Simulation summary

Task: estimate the r2SCAN+rVV10 result for an isolated Mo adatom at a close-packed step edge of Ir(100) (remark: this method missed its lab check on metal adatoms).
Answer: adsorption energy at the step foot, relative to the free atom (negative = bound) -6.489 eV